Substitutional F on the O site adjacent to substitutional Cl on the O site in monoclinic zirconia (charge -1, spin 1/2, on the O site with 3 Zr at a mean 2.09 Å and the O site with 3 Zr at a mean 2.09 Å, about C1 symmetry, nucleus: Zr with 7 O at 2.06 to 2.26 Å, 3.19 Å from the atom with the most spin) was studied in DFT-HSE06 (remark: hardly checked against measurements for such a metal; this charge is never the stable one; much of the isotropic part may be the PAW potential's error; the isotropic part is numerically unsure by about 3 MHz; the orbital term is left out, and may be large; the isotropic part lacks core polarization), where its principal ⁹¹Zr hyperfine value (smallest in size) equals 12.6 MHz, its principal ⁹¹Zr hyperfine value (middle in size) equals 27.7 MHz and its principal ⁹¹Zr hyperfine value (largest in size) equals 32.4 MHz.